r²SCAN gives a (11-20) slab of Sr2FeAuO6 [R-3] (8.4-Å-thick slab) (remark: not the ground state) a surface energy per unit area of 0.79 J/m².